Simulation summary

formula, symmetry, case, functional, result
orthorhombic SrGa2S4, Cccm, absolute temperature 600 K, r2SCAN, lattice contribution to the thermal conductivity parallel to a 3.2 W/mK; κ_L along b 1.2 W/mK; κ_lat (c axis) 1.2 W/mK
trigonal SrPdIrO6, P-31c, absolute temperature 300 K, r2SCAN, κ_L 6.3 W/mK; isotope-pure lattice thermal conductivity (LTC) 6.3 W/mK; lattice thermal conductivity at a grain size of 100 nm 4.5 W/mK; thermal diffusivity of the lattice 2.8 mm²/s; C_V/V 2.24 MJ/(m³ K); heat-capacity-weighted anharmonic linewidth-to-frequency ratio in percent 0.98
cubic Zn3MnSe4, P-43m, absolute temperature 300 K, r2SCAN, κ_L 13 W/mK; isotope-pure lattice thermal conductivity (LTC) 13 W/mK; lattice thermal conductivity at a grain size of 100 nm 6.0 W/mK; thermal diffusivity of the lattice 7.6 mm²/s; C_V/V 1.68 MJ/(m³ K); heat-capacity-weighted anharmonic linewidth-to-frequency ratio in percent 1.0
gamma-In2Se3, P61, at 600 K, r²SCAN+rVV10, lattice contribution to the thermal conductivity parallel to a 0.70 W/mK; κ_L along b 0.70 W/mK; κ_lat (c axis) 0.70 W/mK
monoclinic CuSc2B4O10, P2_1/c, absolute temperature 300 K, r2SCAN, κ_L 7.4 W/mK; isotope-pure lattice thermal conductivity (LTC) 7.5 W/mK; lattice thermal conductivity at a grain size of 100 nm 5.1 W/mK; thermal diffusivity of the lattice 2.6 mm²/s; C_V/V 2.84 MJ/(m³ K); heat-capacity-weighted anharmonic linewidth-to-frequency ratio in percent 1.3
pseudowollastonite-type SrSiO3, -, absolute temperature 300 K, r2SCAN, lattice contribution to the thermal conductivity parallel to a 2.6 W/mK; κ_L along b 2.6 W/mK; κ_lat (c axis) 3.4 W/mK
hexagonal Y3CuGeS7, P6_3, absolute temperature 600 K, r2SCAN, lattice contribution to the thermal conductivity parallel to a 1.1 W/mK; κ_L along b 1.1 W/mK; κ_lat (c axis) 1.2 W/mK
orthorhombic Dy2OS2, Pnma, absolute temperature 600 K, r2SCAN, κ_L 2.2 W/mK; isotope-pure lattice thermal conductivity (LTC) 2.2 W/mK; lattice thermal conductivity at a grain size of 100 nm 1.7 W/mK; thermal diffusivity of the lattice 1.1 mm²/s; C_V/V 2.02 MJ/(m³ K); heat-capacity-weighted anharmonic linewidth-to-frequency ratio in percent 3.4
monoclinic LiAuF4, C2/c, absolute temperature 300 K, r2SCAN, κ_L 2.0 W/mK; isotope-pure lattice thermal conductivity (LTC) 2.0 W/mK; lattice thermal conductivity at a grain size of 100 nm 1.7 W/mK; thermal diffusivity of the lattice 0.76 mm²/s; C_V/V 2.66 MJ/(m³ K); heat-capacity-weighted anharmonic linewidth-to-frequency ratio in percent 5.1
monoclinic OsSbTe, P2_1/c, absolute temperature 300 K, r2SCAN, κ_L 21 W/mK; isotope-pure lattice thermal conductivity (LTC) 22 W/mK; lattice thermal conductivity at a grain size of 100 nm 10 W/mK; thermal diffusivity of the lattice 12 mm²/s; C_V/V 1.75 MJ/(m³ K); heat-capacity-weighted anharmonic linewidth-to-frequency ratio in percent 0.18
marcasite RuP2, -, absolute temperature 600 K, r2SCAN, lattice contribution to the thermal conductivity parallel to a 19 W/mK; κ_L along b 19 W/mK; κ_lat (c axis) 20 W/mK
orthorhombic YMoN3, Cmcm, absolute temperature 600 K, r2SCAN, lattice contribution to the thermal conductivity parallel to a 9.6 W/mK; κ_L along b 3.8 W/mK; κ_lat (c axis) 7.3 W/mK
orthorhombic RbAuO2, Cmcm, absolute temperature 600 K, r2SCAN, lattice contribution to the thermal conductivity parallel to a 0.44 W/mK; κ_L along b 0.82 W/mK; κ_lat (c axis) 5.1 W/mK
orthorhombic FeZr6Cl14, Cmce, absolute temperature 300 K, r²SCAN+rVV10, κ_L 1.5 W/mK; isotope-pure lattice thermal conductivity (LTC) 1.5 W/mK; lattice thermal conductivity at a grain size of 100 nm 1.0 W/mK; thermal diffusivity of the lattice 1.0 mm²/s; C_V/V 1.49 MJ/(m³ K); heat-capacity-weighted anharmonic linewidth-to-frequency ratio in percent 1.8
monoclinic CuNi2(PO4)2, P2_1/c, absolute temperature 300 K, r²SCAN+U, κ_L 9.6 W/mK; isotope-pure lattice thermal conductivity (LTC) 9.8 W/mK; lattice thermal conductivity at a grain size of 100 nm 5.8 W/mK; thermal diffusivity of the lattice 3.8 mm²/s; C_V/V 2.54 MJ/(m³ K); heat-capacity-weighted anharmonic linewidth-to-frequency ratio in percent 1.4
triclinic La2GeO4(CO3), P-1, absolute temperature 600 K, r2SCAN, κ_L 1.4 W/mK; isotope-pure lattice thermal conductivity (LTC) 1.4 W/mK; lattice thermal conductivity at a grain size of 100 nm 1.3 W/mK; thermal diffusivity of the lattice 0.50 mm²/s; C_V/V 2.74 MJ/(m³ K); heat-capacity-weighted anharmonic linewidth-to-frequency ratio in percent 5.6